Computed values

HSE gives orthorhombic SrSn2Se3 (#71) (+1.2% [010] uniaxial strain) a volume of 29 Å³ per atom.
GGA-PBEsol gives rhombohedral Ga5Al2P4Sb3 (#160) a formation energy of -0.2 eV per atom.
r²SCAN predicts that Ta2WCo5 (Pmmm) has a longest distance from Co to its first shell of neighbours of 2.726 Å.
rVV10 predicts that orthorhombic C8O4Te2 (#29) has a lowest optical phonon at the zone centre (negative if imaginary) of 23.88 cm⁻¹.
MACE-MPA-0 (machine-learned potential) gives orthorhombic In5GaP4Sb2 (#25) (+0.8% (010) biaxial strain) an energy relative to the unstrained cell of 1.088 meV/atom and a mean in-plane stress, positive in tension of 0.763 GPa.
r²SCAN predicts that Cu2CdSiS2Se2 (C2) (+2.25% shear strain between [100] and [010]) has a mean electron effective mass of 0.16 electron masses.
rev-vdW-DF2 gives trigonal HfTi2Te6 (#162) (-2.4% (0001) biaxial strain) a mean in-plane stress, positive in tension of -2.168 GPa.
PBEsol+D3 gives MgHgSn2As4 (I-4) (remark: doubtful: it includes the strain energy of another functional's geometry) a formation energy of -0.1 eV per atom.
r²SCAN gives Rb2AgTlF6 (C2/m) (-2% uniaxial strain along [100]) a mean electron effective mass of 0.54 electron masses.
evGW0@r2SCAN predicts that tetragonal SnHgSe2 (#122) has a calculated band gap of 0.9 eV.
PET-OMat-S (machine-learned potential) gives rhombohedral MoNi3Ag4 (#160) a shear modulus (Hill average) of 35.79 GPa, a Young's modulus (Hill average) of 98.66 GPa, an elastic constant C11 of 198.5 GPa, an elastic constant C12 of 134.4 GPa, an elastic constant C13 of 85.13 GPa and an elastic constant C33 of 213.0 GPa.
GGA-PBEsol gives rhombohedral CdAlBSnO6 (#146) (remark: doubtful) a hole mass (harmonic mean over directions) of 1.542 m_e.
PET-OMat-S (machine-learned potential) predicts that Au3CuIn2 (P3m1) (remark: without LO-TO splitting) has a highest zone-center phonon frequency of 187 cm⁻¹.
GGA-PBEsol gives monoclinic CsSnH (#11) (remark: without LO-TO splitting) a highest zone-center phonon frequency of 1497 cm⁻¹.
r2SCAN+SOC predicts that orthorhombic Ta3BC3 (#44) has a density of states within about 0.2 eV of the Fermi level of 0.290 states/eV per atom.
GW (G0W0@PBEsol) predicts that hexagonal TiSiC2 (#186) has a calculated band gap of 1.7 eV.
GGA-PBEsol gives rhombohedral ZrB2C (#166) (keeping the UB2C lattice) a density of states within about 0.4 eV of the Fermi level of 0.313 states/eV per atom.
GGA-PBEsol predicts that tetragonal Ir2PtPd (#123) has an elastic Debye temperature of 363.6 K.
SevenNet-l3i5 (machine-learned potential) predicts that orthorhombic NbRu2Co (#25) has a shear modulus (Hill average) of 38.11 GPa, a Young's modulus (Hill average) of 108.6 GPa, a Poisson's ratio (Hill average) of 0.425, a longitudinal speed of sound in a polycrystal of 5.301 km/s, a transverse speed of sound in a polycrystal of 1.911 km/s and an elastic Debye temperature of 267.6 K.
HISS gives Pd4Ni4Si3Ge (I4mm) a calculated band gap of 0.0 eV.
DSH gives cubic PbSiO4 (#216) (keeping the SnSiO4 lattice) a calculated smallest direct gap of 7.163 eV.
r²SCAN predicts that La3AgO6 (P2/m) (on the lattice of La3CuO6) has a shear modulus (Hill average) of 56.25 GPa, a Young's modulus (Hill average) of 149.4 GPa, a Poisson's ratio (Hill average) of 0.328, a longitudinal speed of sound in a polycrystal of 5.625 km/s and a transverse speed of sound in a polycrystal of 2.846 km/s.
r²SCAN gives orthorhombic FeCo4Pd2Pt3 (#25) a density of states within about 0.2 eV of the Fermi level of 0.697 states/eV per atom, a spin polarisation near the Fermi level of -55.69 % and a largest spin moment on one atom of 3.234 μB.
GGA-PBEsol gives trigonal CaYZn2Ga2 (#164) a volume of 20 Å³ per atom.
LDA predicts that tetragonal CS2 (#136) (1 GPa) has a volume of 21 Å³ per atom.
GGA-PBEsol predicts that monoclinic CoPtIr2Ge2Si6 (#6) (-2% (001) biaxial strain) has a volume of 15 Å³ per atom.
B1WC gives trigonal Ba3SrGe2O6 (#164) ((10-10) in-plane biaxial strain of +2%, no out-of-plane cell relaxation) a calculated band gap of 3.1 eV.
r2SCAN+rVV10 predicts that Cd2ZnTe3 (Immm) has a formation energy of -0.3 eV per atom.
r²SCAN gives monoclinic Ca8Ni3Pb (#6) a calculated band gap of 0.0 eV.
r²SCAN gives trigonal In2SiSTe2 (#156) a density of states within about 0.2 eV of the Fermi level of 0.228 states/eV per atom.
GGA-PBEsol gives orthorhombic Y4BSeS2 (#74) (Imma site ordering, fraction of unlike pairs = 62%) a formation energy of -1.6 eV per atom.
HSE gives EuGe2-type BaSi2 a density of states within about 0.2 eV of the Fermi level of 0.205 states/eV per atom and a mean Fermi velocity of 6.731 10⁵ m/s.